Computed values

1. rhombohedral MoTeS (No. 160): DFT-HSE06 theoretical smallest direct gap 1.80 eV, theoretical band gap with SOC 0.91 eV, theoretical lowest direct bandgap including spin-orbit interaction 1.63 eV
2. orthorhombic C3H5N (No. 62): r2SCAN+rVV10 energy above hull (E_hull) 175 meV atom⁻¹, cohesive energy of the solid 4.46 eV per atom, density 1.11 g/cm³
3. Ag2HgSI2 (Cmc21): r2SCAN+rVV10 slope of Eg versus pressure 47.3 meV/GPa, theoretical volumetric deformation potential of the energy gap -1.40 eV, theoretical change in the smallest direct energy gap per unit volumetric strain -2.29 eV, hydrostatic bulk modulus 29.6 GPa
4. YHg2 (P6/mmm): DFT-r2SCAN (remark: metallic, and in good metals electrons carry most of the heat) Pugh's ratio B/G 2.14, longitudinal acoustic velocity 3.24 km/s, transverse acoustic velocity 1.74 km/s, average sound speed v_avg 1.94 km/s, Debye temperature 201 K, amorphous limit of the lattice thermal conductivity 0.45 W/m·K
5. triclinic Bi2N2Se3 (No. 2): r2SCAN+rVV10 conduction-band effective mass at 8° from the a axis 0.11 mₑ, effective electron mass at 8° to the b* axis 0.19 mₑ, electron effective mass at 2° from the normal to the ab plane 10 mₑ
6. tetragonal Sr3Cu2O4Cl2 (No. 139): r2SCAN+U formation energy per atom -2.26 eV per atom
7. HgCr2O4 (Fd-3m): r2SCAN with spin–orbit coupling spin-only saturation magnetization μ₀M_s 0.85 T
8. LuNiPb (P-62m): DFT-r2SCAN Im ε_inter at ħω = 3 eV 22, Im ε_inter at ħω = 5 eV 7.9
9. rhombohedral Ti2Mn3Fe (No. 166): DFT-r2SCAN L* 83, CIE 1976 a* coordinate -2, CIE b* 6, chroma C* 7
10. orthorhombic Sc2CuIn3 (No. 25): DFT-r2SCAN Vzz(Cu) 3.87 ×10²¹ V/m², asymmetry parameter of the electric field gradient at Cu 0.25, absolute value of eQV_zz/h at the copper nucleus 20.6 MHz, max. NQR freq. (Cu) 10.4 MHz
11. orthorhombic MoCoB3 (No. 63): DFT-r2SCAN unscreened free-electron (Drude) plasma energy 4.39 eV, minimum Drude plasma frequency over polarization directions 3.37 eV, quasi-static Q_LSPR (−ε1/ε2) at 633 nm 0.01, solar absorptivity of the opaque material 38 %, light transmittance τv of a 10 nm layer 17 %, bandwidth of hyperbolic dispersion 0.00 eV
12. tetragonal PoF4 (polonium tetrafluoride) (No. 141): r2SCAN with spin–orbit coupling energy separation of the spin-split valence bands 0.00 meV, VB spin-splitting coefficient α 0.00 eV Å, conduction-electron spin splitting 0.00 meV, SOC-induced spin-splitting parameter α (conduction band) 0.00 eV Å